Simulation summary

a bilayer of GaSe-type GaInTe2 (Te-Ga-In-Te from the bottom) on GaSe-type GaInTe2 (Te-In-Ga-Te from the bottom) sliding from AbbA BccB to AbbA CaaC stacking (stacking order: bottom → top, anions: uppercase) was studied in rev-vdW-DF2 (remark: not checked against measurements; sensitive to the choice of valence shells), where its formation energy of a shear domain wall within the FK model equals 0.695 eV/nm, its line energy of a tensile domain wall in the Frenkel-Kontorova model equals 1.123 eV/nm and its tensile domain wall thickness in the FK model equals 5.42 nm.